DFT results

We ran DFT (r2SCAN) on hexagonal Lu₅Ge₃ [P6₃/mcm, #193] and found that its lattice constant a is 8.242 Å and its lattice constant c is 6.190 Å. When it is measured, a = 8.24, c = 6.17 Å (hexagonal).

We ran PBEsol on HSE06 geometries on the oxygen–vacancy complex (O(N)–Vac(N)) in β-Si₃N₄ (defect charge +1, electron spin 1/2, sites N (CN 3, ⟨N–Si⟩ = 1.73 Å) and N (CN 3, ⟨N–Si⟩ = 1.74 Å), point symmetry close to Cs) (remark: this charge is never the stable one) and found that its net spin on all the N atoms is 0.33 electrons, its net spin on all the O atoms is 0.04 electrons and its net spin on all the Si atoms is 0.64 electrons.

When the surface reaction CH₃NH₂* → CH₃NH* + H* on the Ni-terminated δ-Ni₂Si(100) surface (axes b < a < c) is calculated with optB88-vdW//rev-vdW-DF2 (remark: the same calculation in rev-vdW-DF2 missed its lab check), the activation barrier from the adsorbed reactant is 1.43 eV and the energy of the transition state relative to the gas-phase reactant is -0.01 eV.

When gaseous SiF2Br (name: bromodifluorosilyl radical) is calculated with binary-encounter-Bethe (BEB) theory on Hartree-Fock orbitals with an ωB97M-V threshold (remark: not checked against measurements), the total electron-impact ionization cross section at 70 eV is 7.73 Å², the total electron-impact ionization cross section at 100 eV is 7.70 Å², the total electron-impact ionization cross section at 200 eV is 6.35 Å², the total electron-impact ionization cross section at 500 eV is 3.87 Å² and the total electron-impact ionization cross section at 1000 eV is 2.39 Å².

We ran vdW-DF2 on HCHO on the bare iridium (111) surface (0.98 intact molecules per nm²) (remark: at best metastable, as a reacted form is lower in r2SCAN+rVV10) and found that its shortest bond from adsorbate C to surface Ir is 2.14 Å.

We ran DFT (r2SCAN) on an extra Cu atom in hydrogenated amorphous silicon carbonitride (SiCN:H) with 21% H (charge 0, mean over cells) (remark: not checked against measurements; the glass is a bond-switching model; charge or spin leaves the guest in some cells; the guest binds to a flaw of the glass in some cells; may be too low, as a lower state was found) and found that its barrier to migrate 10 Å from its lowest site is 1.76 eV.

We ran scalar-relativistic MP2 on a pair of neutral Mo and Tl atoms in vacuum (lowest-energy state found, zero impact parameter, as a function of c.m. collision energy) (remark: not checked against measurements; lacks spin-orbit coupling, which matters here) and found that its distance of closest approach (at 1 eV) is 2.266 Å, its distance of closest approach (at 3 eV) is 2.087 Å, its distance of closest approach (at 10 eV) is 1.830 Å, its distance of closest approach (at 30 eV) is 1.557 Å and its distance of closest approach (at 100 eV) is 1.248 Å.

When a pair of neutral Ar and Ni atoms in vacuum (lowest state identified, negative values mean the nickel end is negative) is calculated with scalar-relativistic r²SCAN, the dipole moment (1.1 Å apart) is 2.17 D, the dipole moment (1.2 Å apart) is 2.06 D, the dipole moment (1.3 Å apart) is 1.76 D, the dipole moment (1.4 Å apart) is 1.38 D, the dipole moment (1.5 Å apart) is 0.96 D and the dipole moment (1.6 Å apart) is 0.54 D.

We ran optB88-vdW//r²SCAN+rVV10 on the reaction MoCl5 → MoCl4* + Cl* at a full inhibitor layer of aniline (bound by aniline + OH* → C6H6N* + H2O; 4.5 per nm²) on a-Al₂O₃ with a surface OH coverage of 7.2 per nm² (supercell area of 1.11 nm²) (remark: not checked against measurements; a structure isn't fully relaxed; from a constrained structure, not a true saddle; one patch of a glass that a learned potential made; the slab has a lower form) and found that its transition-state energy (relative to the separated reactants) is 3.19 eV, its activation barrier (from the adsorbed state) is 3.95 eV and its shift of the transition-state energy by the inhibitor (inhibited less uninhibited surface, each at its best site) is 4.78 eV.

When the product complex of the gas-phase ligand exchange MoO2Cl2 + Zn(C2H5)2 → MoO2(C2H5)Cl + Zn(C2H5)Cl (singlet) is calculated with ωB97X-D3(BJ), the entropy at 298 K and 1 bar relative to the separated reactants is -172.7 J/(mol K), the O-Zn distance (additional bond between the two reactants) is 2.11 Å, the O-Zn Mayer bond order (additional bond between the two reactants) is 0.28 and the total Hirshfeld charge on the first reactant's atoms is -0.25 e.

We ran PBEsol (partly with r²SCAN force constants) + T-matrix and Boltzmann transport on substitutional niobium in Si (q = -1, S = 2/2, without phonon–carrier scattering, n_def = 1×10²⁰ cm⁻³) (remark: the same calculation in r2SCAN missed its lab check on dopants that give free carriers; leaves out scattering by the defect's spin or reorientation; from a small supercell, whose images affect the defect strongly) and found that its lattice thermal conductivity at 300 K (with only the defect's mass change) is 75.1 W/(m K) and its lattice thermal conductivity at 300 K (with only the defect's force-constant change) is 70.6 W/(m K).

We ran DFT-PBEsol on w-AlN:(Si,C) with Si substituting 8.33% of cations and C substituting 8.33% of anions (zero pressure, one Al₄₄Si₄C₄N₄₄ SQS) (remark: the same calculation in r2SCAN+rVV10 missed its lab check) and found that its optical permittivity perpendicular to c is 4.75 and its optical permittivity along c is 5.00.

We ran RPBE at r²SCAN's lattice on the nitrogen–hydrogen complex (N(Te)–Hᵢ) in ZnTe (charge 0, C3v symmetry, local vibrational mode: the 2nd highest of 5, a bend or wag of H across its bond to N, 2-fold degenerate) and found that its harmonic wavenumber (64-site cell, one k-point) is 852 cm-1.

We ran RPBE//r²SCAN+rVV10 on the reaction CH3* + H* → CH4(g) (recombinative desorption) at two top atoms that surface each other across a trough (Ga-CH3 and As-H) on otherwise adsorbate-free GaAs(110) surface (surface supercell of 1.35 nm²) (remark: r2SCAN+rVV10 missed its lab check on barriers) and found that its activation barrier is 1.17 eV and its reverse barrier (from the adsorbed products) is 2.11 eV.

When an O atom (bonded to 2 Ga and 2 Zn; 3.41 Å from the defect) at an O vacancy (charge 0; the missing O was bonded to 2 Ga and 1 Zn; nearest metals Ga at 1.3 Å, Zn at 1.9 Å, Ga at 2.5 Å, Ga at 3.1 Å and Zn at 3.4 Å) in InGaZnO₄ (amorphous) is calculated with HSE06 on r²SCAN geometries (remark: such values missed their lab check; a learned potential made the glass), the quadrupole coupling C_Q of ¹⁷O is 3.21 MHz.

When Al/Co-terminated CoAl(110) with one Al atom 2.1 Å below the surface replaced by Ru is calculated with r²SCAN+rVV10 on rescaled rev-vdW-DF2 geometries (remark: the same calculation in rev-vdW-DF2 missed its lab check on pure metals; the slab may have a lower magnetic state; magnetic, but relaxed without spin), the substitution energy (Ru taken from solid Ru, Al returned to solid Al) is 2.58 eV.

We ran PBE0-D3(BJ)//ωB97X-D3(BJ) on the gas-phase dissociation C2HCl3 → CCl2 + CHCl (parent molecule: trichloroethylene) (remark: not checked against measurements; a ground state's spin is unsure) and found that its bond dissociation energy at 0 K is 6.01 eV.

When the reaction O-SiHMe2* + H2O → O-SiMe2(OH)* + H2 (co-reactant's ligand exchange; following O-H* + SiH2Me2 → O-SiHMe2* + H2; the grafted Si is bonded to one O of the surface) on OH-terminated amorphous SiO₂ (4.1 OH/nm²) (surface supercell of 1.45 nm²) is calculated with HSE06-D3(BJ)//r²SCAN+rVV10 (remark: r2SCAN+rVV10 missed its lab check on barriers; one patch of a glass that a learned potential made), the activation barrier (from the adsorbed state) is 1.37 eV, the transition-state energy (relative to the separated reactants) is 0.89 eV and the reverse barrier (from the adsorbed products) is 2.12 eV.

We ran LAK on substitutional F at the O site in an amorphous Al₂O₃ stack between TaN(001) electrodes (d = 2.0 Å from the electrode's outermost plane, interface 1, 2 Al + 1 Ta coordination, 8.0×10¹³ cm^-2) (remark: one site in one model) and found that its number of Bader electrons that the electrode gains from the defect is 0.57 and its Bader charge of the F atom is -0.92 e.

We ran PBE0-D3(BJ)/SMD//B3LYP-D4 on hydrolysis of the Si–N bond in the silicon nitride cluster model Si(NH₂)₂F-NHSiH₃ by water in aqueous solution (microsolvated by 2 additional waters, in pure water, associative channel) (remark: this method missed its lab check; the change with temperature is unreliable; ωB97M-V's Si-N barriers are far below those from measured etch rates) and found that its log10 of the Eyring rate per bond in s⁻¹ (80 °C, in pure water) is 3.0 and its log10 of the Eyring rate per bond in s⁻¹ (160 °C, in pure water) is 2.8.

We ran ωB97M-V/SMD//B3LYP-D4 with no outer waters and a literature proton hydration energy on [Fe(NH₃)(H₂O)₅]³⁺(aq) ⇌ [Fe(NH₃)(OH)(H₂O)₄]²⁺(aq) + H⁺(aq) (remark: this method missed its lab check; the method's mean absolute error on like measurements is 4.1 log units) and found that its pKa at 25 °C is -7.3 and its standard Gibbs energy of reaction at 25 °C is -41.6 kJ/mol.

When the reactant complex of the gas-phase ligand exchange SiHCl3 + Al(N(CH3)2)3 → SiHCl2N(CH3)2 + Al(N(CH3)2)2Cl (spin multiplicity 1) is calculated with ωB97X-D3(BJ), the Al-Cl distance (bond that the reaction forms) is 3.66 Å and the Al-Cl Mayer bond order (bond that the reaction forms) is 0.03.

We ran RPBE-D3//r²SCAN+rVV10 on F₂ on hydroxylated m-HfO₂ (-111) with 2.3 on-top OH, 2.3 bridging OH and 2.3 co-adsorbed H₂O molecules per nm² (0.76 intact molecules per nm²) (remark: not checked against measurements; at best metastable, as a reacted form is lower in r2SCAN+rVV10) and found that its adsorption energy (negative if bound) is -0.30 eV.

When the gas-phase reaction Ti(NMe2)3(NiPr2) → TiH(NMe2)3 + iPrN=CMe2 is calculated with ωB97M-V//PBE0-D3(BJ) (remark: not checked against measurements), the activation enthalpy at 298 K (one step) is 173.5 kJ/mol, the Gibbs energy of activation at 298 K and 1 bar (one step) is 176 kJ/mol, the Gibbs energy of activation at 500 K and 1 bar (one step) is 177 kJ/mol and the Gibbs energy of activation at 700 K and 1 bar (one step) is 179 kJ/mol.

When *SiF₄ → *SiF₃ + *F over Mo(321) is calculated with r²SCAN+rVV10//rev-vdW-DF2 (remark: not checked against measurements), the reaction energy (each species adsorbed separately) is -1.98 eV.

When the surface reaction RuF₅(ads) + AlCl₃(ads) → AlCl₃F(ads) + RuF₄(ads) on Al-terminated RuAl(100) is calculated with harmonic transition-state theory on rev-vdW-DF2 (remark: this method missed its lab check on barriers), the log10 of the forward rate constant in s⁻¹ (200 °C, per site at unit coverages) is 6.7, the log10 of the forward rate constant in s⁻¹ (300 °C, per site at unit coverages) is 7.8, the log10 of the forward rate constant in s⁻¹ (400 °C, per site at unit coverages) is 8.7 and the log10 of the backward rate constant in s⁻¹ (300 °C, per site at unit coverages) is -10.8.

When fluorine substituting for phosphorus in GaP (charge state +2, off-center F, free-carrier scattering neglected, defect concentration 1×10²⁰ cm⁻³) is calculated with PBEsol (partly with r²SCAN force constants) + T-matrix and Boltzmann transport (remark: the same calculation in r2SCAN missed its lab check on dopants that give free carriers; the defect's scattering is probably a little low), the lattice thermal conductivity at 200 K is 35.7 W/(m K), the lattice thermal conductivity at 400 K is 21.0 W/(m K) and the lattice thermal conductivity at 600 K is 15.4 W/(m K).

When gaseous ZnMe(OtBu) is calculated with PBE0-D3(BJ), the Zn-C distance (centre to ligand) is 1.905 Å, the Zn-O distance (centre to ligand) is 1.769 Å, the intrinsic atomic orbital charge on the central Zn is 1.27 e and the Bader charge on the central Zn is 0.99 e.

When Al on Ge's site next to interstitial H in diamond-cubic Ge [Fd-3m] (at the measured lattice, charge 0) is calculated with DFT (r2SCAN), the Bader charge of Ge (one atom 4.3 Å from the defect's centre) is -0.01 e, the Bader charge of Ge (mean over 3 atoms 4.4 Å from the defect's centre) is 0.00 e, the Bader charge of Ge (one atom 4.5 Å from the defect's centre) is 0.00 e and the Bader charge of Ge (one atom 5.8 Å from the defect's centre) is 0.00 e.

When Co(CH3N(CH3)CH2CHN(CH3)CH3)Cl2 adsorbed on Si-terminated CoSi2(111) is calculated with RPBE//rev-vdW-DF2 (remark: the same calculation in rev-vdW-DF2 missed its lab check; a bond is so stretched that an adsorbate may be little more than its pieces; some starts fell apart, so it may be short-lived), the formation energy (against Co(s), CH4(g), NH3(g), HCl(g) and H2(g)) is 6.75 eV.

We ran DFT (r2SCAN) on the tungsten–vacancy pair moving on the tantalum sublattice in cubic Ta [Im-3m, #229] (path: the lowest for long-range travel) (remark: the same calculation in PBEsol missed its lab check) and found that its migration volume (positive if pressure raises the barrier) is 0.8 Å³, its slope of the migration barrier with tensile biaxial strain in the (110) plane (minimum over orientations) is -15 meV/%, its slope of the migration barrier with tensile biaxial strain in the (110) plane (maximum over orientations) is -4 meV/% and its slope of the migration barrier with tensile strain under uniaxial stress along [100] is -2 meV/%.

When amorphous gallium zinc oxide (1:5 Ga:Zn) with one O replaced by Cl (on a fourfold-coordinated O site with Zn neighbors at 1.90, 1.95, 1.99 and 2.06 Å in the defect-free host) is calculated with HSE06 (relaxed in HSE06) (remark: a learned potential made the glass; not checked against measurements; one site in one model), the reaction energy of filling the O vacancy (negative if favourable) (from ½Cl2, charge 0 when empty and +1 when filled, Fermi level at the conduction band minimum) is -1.87 eV and the reaction energy of filling the O vacancy (negative if favourable) (from ½Cl2, charge +2 when empty and +1 when filled, Fermi level at the conduction band minimum) is -2.51 eV.